Compound; Space group; System; Method; Result
Cd5SSeTe3; R3m, #160; uniaxial [0001] strain of +1.6%, laterally clamped; r²SCAN+rVV10; computed Eg 0.5 eV
Cs2SI3ClBr2; Fmm2, #42; -; DFT (PBEsol); volume 36 Å^3/atom
MgHfN2; R-3m, #166; -; DFT (PBEsol); "elastic constant C33 371.9 GPa; elastic constant C44 106.3 GPa; Poisson's ratio from the Hill-averaged bulk and shear moduli 0.209; vL (polycrystal) 6.677 km/s; shear sound speed (polycrystalline) 4.049 km/s; Debye temperature from elastic constants 598.2 K"
AlGeSi6; R3, #146; lattice fixed to that of SnGeSi6; HSE06 hybrid DFT; computed Eg 0.0 eV